Simulation summary

Within r2SCAN, Hf2Pd9Zn [P4/mmm] is found to have a nearest-neighbour Hf–Pd distance of 2.75 Å, a nearest-neighbour spacing d(Pd–Pd) of 2.76 Å and a nearest-neighbour Pd–Zn distance of 2.76 Å. Within r2SCAN with spin–orbit coupling, MgZnNI [Pnma] is found to have a valence-band spin splitting of 0.00 meV, a linear-in-k valence-band spin-splitting parameter of 0.00 eV Å, a conduction band spin-splitting energy of 0.00 meV and a conduction-band spin-splitting coefficient α of 0.00 eV Å. Within r2SCAN+U, NaCeNiF6 [P-31c] is found to have an energy above the convex hull of 123 meV atom⁻¹ and a mass density of 4.36 g/cc. Within r2SCAN+rVV10, Rb2Y2ZrSe6 [C2/m] is found to have an EFG tensor eigenvalue Vzz for Rb of -4.93 ×10²¹ V/m², an asymmetry parameter of the electric field gradient at Rb of 0.15, a magnitude of CQ(Rb) of 15.9 MHz, a highest Rb NQR frequency of 7.98 MHz, an EFG tensor eigenvalue Vzz for Y of 0.83 ×10²¹ V/m² and an asymmetry parameter of the electric field gradient at Y of 0.25. SrAgBiCl6 [P-31c] was studied in r2SCAN+rVV10, where its EFG tensor eigenvalue Vzz for Bi equals 4.90 ×10²¹ V/m², its asymmetry parameter of the electric field gradient at Bi equals 0.00, its magnitude of CQ(Bi) equals 50.0 MHz, its highest Bi NQR frequency equals 8.34 MHz, its EFG tensor eigenvalue Vzz for Cl equals 10.0 ×10²¹ V/m² and its asymmetry parameter of the electric field gradient at Cl equals 0.66. CaPt3B [P-6m2] was studied in r2SCAN, where its atomic volume equals 15.5 Å3/atom. Within r2SCAN+U, Sr3NiRh2O9 [P-3m1] is found to have a μ_0M_s of 0.39 T and a DOS spin polarization at EF of -100 %. Ca3Mg [P4/mmm] was studied in r2SCAN, where its unscreened free-carrier plasma energy ħω_p equals 4.57 eV, its smallest eigenvalue of the unscreened plasma frequency tensor equals 4.45 eV, its lowest plasmon frequency equals 8.94 eV, its plasmonic figure of merit −ε′/ε″ at 633 nm equals 1.7, its solar absorptance at zero transmittance equals 26 % and its T_lum (film thickness 10 nm) equals 62 %. Within r2SCAN, Zr4Rh5Ir [C2/m] is found to have an absorptive part of the interband relative permittivity at 0.5 eV of 68, an absorptive part of the interband relative permittivity at 0.75 eV of 51, an absorptive part of the interband relative permittivity at 1 eV of 40, an absorptive part of the interband relative permittivity at 1.25 eV of 32, an absorptive part of the interband relative permittivity at 1.5 eV of 29 and an absorptive part of the interband relative permittivity at 2 eV of 24. Within r2SCAN, Cu6Zn8Ga [R-3] is found to have a volume-normalized absorption cross section of a small nanosphere in water (400–700 nm) of 19 μm²/μm³ and a volume-normalized absorption cross section of a small nanosphere in water (700–1350 nm) of 3.7 μm²/μm³. Within r2SCAN, BaSrCu3AmO6 [P4mm] is found to have an atomic volume of 14.5 Å3/atom. Sm3(BO3)S3 [P-1] was studied in r2SCAN, where its average Sm Bader charge equals 2.08 e, its average B Bader charge equals 2.40 e, its average O Bader charge equals -1.56 e and its average S Bader charge equals -1.31 e. K3V5O14 [P31m] was studied in r2SCAN, where its electron effective mass m* equals 2.10 m_0. ScRhGe [Ima2] was studied in r2SCAN, where its 3d-projected electron count per Sc site in the occupied bands equals 1.8, its EF-referenced center of mass of the occupied Sc 3d partial DOS equals -2.23 eV, its 4d-projected electron count per Rh site in the occupied bands equals 8.3, its EF-referenced center of mass of the occupied Rh 4d partial DOS equals -2.83 eV, its 4s-projected electron count per Ge site in the occupied bands equals 1.4 and its EF-referenced center of mass of the occupied Ge 4s partial DOS equals -9.31 eV. C24H24F6PS16 [P-1] was studied in r2SCAN+rVV10, where its DOS(EF) equals 0.056 per eV per atom. Within r2SCAN, SrZnOTe [Cmc21] is found to have an EFG tensor eigenvalue Vzz for Te of -16.8 ×10²¹ V/m² and an asymmetry parameter of the electric field gradient at Te of 0.28.